Computed values

According to r2SCAN with HSE06 band edges, GaP(001) contacted by Co2Si (remark: this method failed a lab check: a barrier's change between two contacts on one III–V crystal; this method failed a lab check: a barrier's change between two nitrides or other such compounds on Si or Ge) has an n-type Schottky barrier of 1.36 eV and a p-type Schottky barrier of 0.87 eV.

According to r2SCAN+rVV10 with HSE06 band edges, P-31m Ta2N(10-10) on Ibam Ba2ZnBi2(010) (remark: this method failed a lab check: a barrier's change between two metals on one substrate) has an n-type Schottky barrier of 0.23 eV and a p-type Schottky barrier of -0.20 eV.

At the r2SCAN+rVV10 with HSE06 band edges level, the interface between Pt(111) and SrHfO3(001) shows an n-type Schottky barrier of 3.00 eV.

At the r2SCAN with HSE06 band edges level, Hf5Si3 on ZnO(000-1) (remark: this method failed its lab check) shows an n-type Schottky barrier of 0.15 eV and a p-type Schottky barrier of 2.35 eV.

At the r2SCAN with HSE06 band edges level, RhTe on InGaAs2(110) (remark: this method failed its lab check) shows an n-type Schottky barrier of 0.02 eV and a p-type Schottky barrier of 0.49 eV.

According to r2SCAN+rVV10 with HSE06 band edges, hexagonal La(0001)/ZnGeAs2(101) (remark: this method failed a lab check: a barrier's change between two metals on one substrate) has an n-type Schottky barrier of 0.63 eV and a p-type Schottky barrier of 0.39 eV.

At the r2SCAN+rVV10 with HSE06 band edges level, the interface between Pt(111) and AlF3(11−20) shows an n-type Schottky barrier of 2.47 eV.

According to r2SCAN with HSE06 band edges, Si(110) contacted by Zr5Si3, with Y segregation (remark: this method failed its lab check) has an n-type Schottky barrier of 0.12 eV and a p-type Schottky barrier of 1.00 eV.